MACE-MPA-0 (machine-learned potential) predicts that Cu3YAl2O6 (C2/m, No. 12) has an energy of formation of -2.24 eV per atom.

DFT-r2SCAN predicts that Cd3BeSeTe3 (Pmm2, No. 25) has an energy of formation of -0.57 eV per atom.

DFT-r2SCAN predicts that AgAlSeTe (Cc, No. 9) has an energy of formation of -0.58 eV per atom.

RPA@r2SCAN gives TiS (P63/mmc, No. 194) (remark: doubtful: it includes the strain energy of another functional's geometry) an energy of formation of -1.61 eV per atom. In the lab, it shows a formation enthalpy of -65 kcal/mol (298 K).

DFT-PBEsol predicts that YIr (P63/mmc, No. 194) has an energy of formation of -0.65 eV per atom. When YIr (phase not stated) is measured, the formation enthalpy is -132 kJ/mol (298 K, high temperature calorimetry).

DFT-PBEsol predicts that ordered YIn0.5Ga0.5 (Amm2, No. 38) has an energy of formation of -0.59 eV per atom.

optB86b-vdW gives Al2HfZn3 (P4/mmm) (remark: doubtful: it includes the strain energy of another functional's geometry) an energy of formation of -0.06 eV per atom.

DFT-HSE06 gives La2Ru3Pt (R-3m, No. 166) an energy of formation of -0.48 eV per atom.

MS2 gives YAgO (P4/nmm, No. 129) (remark: doubtful: it includes the strain energy of another functional's geometry) an energy of formation of -2.14 eV per atom.

DFT-HSE06 predicts that TiRu7 (Fm-3m, No. 225) has an energy of formation of -0.06 eV per atom.

DFT-PBEsol predicts that Li4SO3H4 (Pm, No. 6) has an energy of formation of -1.36 eV per atom.

DFT (LDA) gives ordered BaSi0.5Ge0.5O3 (P21, No. 4) (remark: doubtful: it includes the strain energy of another functional's geometry) an energy of formation of -2.89 eV per atom.

DFT-r2SCAN gives Hf2Ir6C (Fm-3m, No. 225) an energy of formation of -0.69 eV per atom.

DFT (LDA) gives Pt2AgAu5 (I4/mmm, No. 139) an energy of formation of 0.01 eV per atom.

DFT-PBEsol predicts that L21 ZrPd2Al has an energy of formation of -0.82 eV per atom.

vdW-DF-C09 predicts that ordered Mg0.5Cd0.25Zn0.25Se0.75S0.25 (Cm, No. 8) has an energy of formation of -0.99 eV per atom.